gaseous Co(NH2)(iPr-amd)⁻ (triplet, anion of: amido(N,N'-diisopropylacetamidinato)cobalt) was studied in ωB97X-D3(BJ), where its shortest Co-N distance (center to ligand) equals 1.884 Å, its longest Co-N distance (center to ligand) equals 2.647 Å, its smallest N-Co-N angle equals 56 degrees and its largest N-Co-N angle equals 177 degrees.